Calculated properties

compound  system  theory  remark  log10 of the zero-point-corrected forward rate per second (at 125 °C)  log10 of the zero-point-corrected forward rate per second (at 400 °C)
vacant O site near the junction of SiO2 with the (001) surface of Si  0.0 Å into the Si from interface 1, total charge 0, reaction: Si-Si + HF → Si-F + H-Si  r²SCAN + transition-state theory with a kT/h prefactor  one path at one site in one model; an end point may not be fully relaxed; more than one step, with one saddle converged; the path dips below its start; the reactants have a lower arrangement; not checked against measurements  -3.1  3.7
a C dangling bond (backed by three C, a C on a Si site of the top layer) near the interface of SiO2 on the polar faces of 4H-SiC (model 4)  0.9 Å into the 4H-SiC from interface 1, the Si face, (0001), of 4H-SiC against SiO2, total charge +1, reaction: C-H + H in a bond of the channel → bare C + H2  r²SCAN + transition-state theory with a kT/h prefactor  one path at one site in one model; the bonds that change differ from those named; the reactants have a lower arrangement; the same calculation in HSE06 missed its lab check  -8.9  0.3